First-principles data

According to r²SCAN, La2Fe3Ni (space group R-3m) has a magnitude of the Ni quadrupole coupling constant of 7.10 MHz, a highest-frequency Ni NQR line of 3.55 MHz, an EFG tensor eigenvalue V_zz for Fe of -7.45 ×10²¹ V/m² and an EFG asymmetry parameter η at the Fe site of 0.34.
At the r²SCAN+U+rVV10 level, RbCu2ZrCl8 (space group P-1) shows a magnitude of the Cu quadrupole coupling constant of 36.1 MHz, a highest-frequency Cu NQR line of 18.5 MHz, an EFG tensor eigenvalue V_zz for Zr of -7.96 ×10²¹ V/m², an EFG asymmetry parameter η at the Zr site of 0.25, a magnitude of the Zr quadrupole coupling constant of 33.9 MHz and a highest-frequency Zr NQR line of 10.0 MHz.